Computed values

DFT (r2SCAN) run on Fe1 Ni7 (space group Fm-3m) finished: magnetic moment = 1.00 μB/atom
r²SCAN+rVV10 run on As1 Fe1 Se1 (space group P21/c) finished: magnetic moment = 0.00 μB/atom